First-principles data

[PBEsol+DMFT] orthorhombic AlMnScS4 (space group Imma), neutral Sc-on-Mn antisite, 28-atom simulation cell: largest long-lived d-shell local moment in the paramagnetic state = 4.753 Bohr magnetons, maximum short-time (τ = 0) d-shell moment = 4.779 Bohr magnetons